We ran HSE06 on P on Se's site in zinc-blende ZnSe in F-43m (in its lowest form at each charge) (remark: not checked against measurements) and found that its relaxation volume (charge -1, Fermi level at the valence band top) is -4.9 Å³, its relaxation volume (charge -1, Fermi level at the conduction band bottom) is -16.4 Å³, its slope of the formation energy with tensile biaxial strain in the (001) plane (charge -1, Fermi level at the valence band top) is 16 meV/% and its slope of the formation energy with tensile strain under uniaxial stress along [110] (charge -1, Fermi level at the valence band top) is 8 meV/%.
We ran r²SCAN on bromine at an interstitial site in trimolybdenum silicide in Pm-3n (most stable site, Br next to 1 Si and 3 Mo, host Si displaced off the lattice sites) (remark: rough, from a coarse k-mesh) and found that its relaxation volume is 26.3 Å³.
We ran HSE06 on the aluminum-tantalum pair (Al_Hf–Ta_Hf) in monoclinic hafnium dioxide in P2_1/c (in its lowest form at each charge) (remark: the pair may not be bound; not checked against measurements) and found that its relaxation volume (charge -2, Fermi level at the valence band top) is -2.7 Å³ and its relaxation volume (charge -2, Fermi level at the conduction band bottom) is -2.8 Å³.
We ran r²SCAN on interstitial iodine (I_i) diffusion in iridium monosilicide in Pnma (at rest I takes a site of Si and pushes that atom out, at the highest saddle for diffusion within the (100) plane, I next to 2 Ir and 5 Si, host Ir/Si displaced off the lattice sites) (remark: rough, from a coarse k-mesh) and found that its relaxation volume is 32.7 Å³.
When chlorine at an interstitial site in Ti2AlC in P6_3/mmc (most stable site, Cl next to 2 Ti and 3 Al) is calculated with r²SCAN (remark: rough, from a coarse k-mesh), the relaxation volume is 10.6 Å³.
When the aluminum-fluorine pair (Al_Ge–F_O) in α-quartz germanium oxide (in its lowest form at each charge) is calculated with DD-r2SCAN (remark: not checked against measurements), the relaxation volume (charge +1, Fermi level at the valence band top) is 1.9 Å³ and the relaxation volume (charge +1, Fermi level at the conduction band bottom) is 9.5 Å³.
We ran r²SCAN on carbon at an interstitial site in palladium silicide in P-62m (most stable site, C next to 2 Si and 3 Pd) (remark: rough, from a coarse k-mesh) and found that its relaxation volume is 7.2 Å³.
When Be on Ga's site next to Te on As's site in CuAu-I ordered InGaAs2 in P-4m2 (an ordered alloy, in its lowest form at each charge) is calculated with r²SCAN (remark: not checked against measurements), the relaxation volume (charge 0) is -0.1 Å³, the slope of the formation energy with tensile biaxial strain in the (001) plane (charge 0) is 1 meV/%, the slope of the formation energy with tensile strain under uniaxial stress along [100] of the tetragonal cell (charge 0, minimum over orientations) is -9 meV/% and the slope of the formation energy with tensile strain under uniaxial stress along [100] of the tetragonal cell (charge 0, maximum over orientations) is 10 meV/%.
When substitutional chromium on the gallium site in gallium(III) arsenide (in its lowest form at each charge) is calculated with DD-r2SCAN, the relaxation volume (charge 0) is 1.2 Å³, the slope of the formation energy with tensile biaxial strain in the (001) plane (charge 0, minimum over orientations) is -42 meV/%, the slope of the formation energy with tensile biaxial strain in the (001) plane (charge 0, maximum over orientations) is 11 meV/%, the slope of the formation energy with tensile strain under uniaxial stress along [110] (charge 0, minimum over orientations) is -56 meV/% and the slope of the formation energy with tensile strain under uniaxial stress along [110] (charge 0, maximum over orientations) is 14 meV/%.
When gold at an interstitial site in cubic boron nitride (in the lowest form on its migration path) is calculated with PBEsol (remark: not checked against measurements), the relaxation volume (charge -1, Fermi level at the valence band top) is 26.2 Å³ and the relaxation volume (charge -1, Fermi level at the conduction band bottom) is 25.8 Å³.
We ran HSE06 on Sr on Hf's site next to Ta on Hf's site in HfZrO4 in Pc (an ordered alloy, in its lowest form at each charge) (remark: not checked against measurements) and found that its relaxation volume (charge -2, Fermi level at the valence band top) is 13.3 Å³ and its relaxation volume (charge -2, Fermi level at the conduction band bottom) is 9.8 Å³.
When the hafnium-strontium pair (Hf_La–Sr_La) in hexagonal lanthanum(III) oxide in P-3m1 (in its lowest form at each charge) is calculated with DD-r2SCAN (remark: depends on the cell's size; not checked against measurements), the relaxation volume (charge -2, Fermi level at the valence band top) is 5.0 Å³ and the relaxation volume (charge -2, Fermi level at the conduction band bottom) is 4.0 Å³.